Simulation summary

| compound | system | functional | remark | result |
|---|---|---|---|---|
| gas-phase reaction SnMe3(NHiPr) → SnHMe3 + HN=CMe2 | - | transition-state theory on ωB97M-V//PBE0-D3(BJ) | not checked against measurements | log10 of the high-pressure rate constant in s⁻¹ (200 °C) -13.3; log10 of the high-pressure rate constant in s⁻¹ (300 °C) -8.6; log10 of the high-pressure rate constant in s⁻¹ (400 °C) -5.3 |
| HiPr-amd adsorbed on Si-terminated CoSi2(111) | HiPr-amd: N,N'-diisopropylacetamidine | r²SCAN+rVV10//rev-vdW-DF2 | the same calculation in rev-vdW-DF2 missed its lab check on binding energies | harmonic free energy of adsorption at 10 Pa (200 °C) -0.23 eV; harmonic free energy of adsorption at 10 Pa (300 °C) 0.07 eV; harmonic free energy of adsorption at 10 Pa (400 °C) 0.37 eV |
| Sn replacing In, plus added H, near the interface of an amorphous Al2O3 layer on amorphous In3GaZn2O8 | z = 6.6 Å into amorphous In3GaZn2O8, with z = 0 at interface 1 | hybrid DFT (HSE06) | one site in one model; shallow levels aren't counted | stable charge across the gap of amorphous In3GaZn2O8 2 e |
| diamond cubic Si | substitutional Ta, net charge: -1, unpaired electrons: 2, free-carrier scattering omitted | r²SCAN + T-matrix and Boltzmann transport | this method missed its lab check on dopants that give free carriers; leaves out scattering by the defect's spin or reorientation | threshold defect concentration (lowering the lattice thermal conductivity at 300 K by 10%) 1.5e+18 cm⁻³; threshold defect concentration (lowering the lattice thermal conductivity at 300 K by 50%) 3.5e+19 cm⁻³ |
| non-crystalline Ga-Zn oxide of metal composition Ga:Zn = 1:2 | Zn atom (bonded to 4 O; 2.63 Å from the defect) at an O vacancy holding two H (charge 0; as two H on metals; the missing O was bonded to 1 Ga and 3 Zn; nearest metals Zn at 1.6 Å, Ga at 1.9 Å, Zn at 1.9 Å, Zn at 3.0 Å and Zn at 3.2 Å) | HSE06 on r²SCAN geometries | such values missed their lab check; a learned potential made the glass | quadrupole coupling C_Q of ⁶⁷Zn -28.0 MHz |
| the reaction Rh(CF3C(O)CC(CF3)O)(CO)2* → Rh(CO)2* + CF3C(O)CC(CF3)O* on Rh(111) | - | optB88-vdW//rev-vdW-DF2 | the same calculation in rev-vdW-DF2 missed its lab check; the barrier may be far too high, as the path may not begin at the reactant's lowest pose | activation barrier from the adsorbed reactant 0.67 eV |
| the gas-phase ion-pair formation e⁻ + AgCl(CNMe) → Ag(CNMe)⁺ + Cl⁻ + e⁻ | CNMe: methyl isocyanide | B2GP-PLYP-D3(BJ)//ωB97X-D3(BJ) | not checked against measurements | thermochemical threshold energy at 0 K 6.43 eV |
| Cd on In's site in free-standing monolayer InSe | - | dielectric-dependent range-separated hybrid r²SCAN | such values missed their lab check | transition level above valence band (+1/0) 0.95 eV; transition level below conduction band (+1/0) 2.23 eV; transition level relative to the vacuum level (+1/0) -5.99 eV; transition level above valence band (0/-1) 1.45 eV; transition level below conduction band (0/-1) 1.73 eV; transition level relative to the vacuum level (0/-1) -5.50 eV |
| gas-phase reaction Hf(NMe2)(OMe)3 → Hf(OMe)3 + NMe2 | - | a collision-limit estimate on r²SCAN-D4//PBE0-D3(BJ) | not checked against measurements | log10 of an upper bound on the high-pressure rate constant in s⁻¹ (200 °C) -17.8; log10 of an upper bound on the high-pressure rate constant in s⁻¹ (300 °C) -11.1; log10 of an upper bound on the high-pressure rate constant in s⁻¹ (400 °C) -6.4 |
| H_i defect in amorphous In-Ga-Zn oxide, cation ratio In:Ga:Zn = 10:1:1 | averaged over samples, Fermi level at EC, chemical potential from ½H2 | DFT (r2SCAN) | a learned potential made the glass; the activation energy is too high, to judge by measurements | lowest formation energy plus long-range migration barrier (charge +1) -0.31 eV |
| gas-phase ion-pair formation e⁻ + SiF3(OiPr) → SiF2(OiPr)⁺ + F⁻ + e⁻ | - | r²SCAN-D4//ωB97X-D3(BJ) | not checked against measurements | thermochemical threshold energy at 0 K 11.24 eV |
| silanol-terminated SiO2 (α-cristobalite, (101) face) with 4.9 single ≡Si–OH sites per nm² | C atom (in C9H24N3Zr; bonded to 3 H and C; one of 3 alike) of the adsorbed product of the step O-H* + Zr(NEtMe)4 → O-Zr(NEtMe)3* + HNEtMe, surface coverage 0.61 nm⁻² | HSE06 ΔSCF on r²SCAN+rVV10 geometries | its lab check passed, but had no case like this; the product may have lower forms | core-level C 1s binding energy (from the vacuum level of the adsorbate-free surface, calibrated to one measured line) 290.08 eV |
| Sn in place of one Pt atom 2.3 Å below the Pt(111) surface | - | rev-vdW-DF2 | this method missed its lab check on pure metals | substitution energy (Sn taken from solid α-Sn, Pt returned to solid Pt) -1.55 eV; segregation energy (from the like site 4.6 Å deep, negative if this site is favored) -0.28 eV |
| monoclinic Ga2O3 | C at an interstitial site, μ_tot(q = -1) = 1 μB, μ_tot(q = -2) = 0 μB | r²SCAN + one-dimensional multiphonon theory with HSE06 coupling | the host also self-traps holes; from an extrapolated curve; other routes probably dominate; such values missed their lab check badly, and real capture can be far faster | direct multiphonon capture cross-section at 300 K (hole capture at charge -2) 2.3e-21 cm² |
| β-Si3N4(0001) with 6.0 OH/nm² and 6.0 NH/nm² | reaction N-H* + hexyne → N-(hexyne·H)* (hexyne = 3-hexyne), 1.50 nm² supercell, gas pressure 10 Pa | transition-state theory on rev-vdW-DF2//r²SCAN+rVV10 | this method missed its lab check on sticking probabilities; a higher saddle may lie on the way; an unconfirmed saddle; the slab has a lower form; with estimated vibrations | log10 of the net rate per site in s⁻¹, ignoring competing reactions (150 °C) -36.7; log10 of the net rate per site in s⁻¹, ignoring competing reactions (250 °C) -29.7; log10 of the net rate per site in s⁻¹, ignoring competing reactions (350 °C) -25.0; log10 of the net rate per site in s⁻¹, ignoring competing reactions (450 °C) -21.5 |
| C2H6* → C2H5* + H* on N/Ti-terminated TiN(100) | - | harmonic transition-state theory on rev-vdW-DF2 | this method missed its lab check on barriers | log10 of the forward rate constant in s⁻¹ (200 °C) -2.7; log10 of the forward rate constant in s⁻¹ (300 °C) -0.3; log10 of the forward rate constant in s⁻¹ (400 °C) 1.4; log10 of the backward rate constant in s⁻¹ (300 °C, per site at unit coverages) 8.8; log10 of the reaction probability per collision from the gas (300 °C) -12.6 |